DFT results

- tetragonal Mg$_{2}$ZnO$_{3}$ in I4/mmm, uniaxial strain ∥ [100]: +0.8%: DFT (LDA) elastic strain energy 0.541 meV/atom, uniaxial stress (tension positive) 2.348 GPa
- tetragonal nitinol in P4/nmm, under biaxial strain of +3% in the (001) plane: DFT-r2SCAN (remark: doubtful: it includes the strain energy of another functional's geometry) elastic strain energy 7.528 meV/atom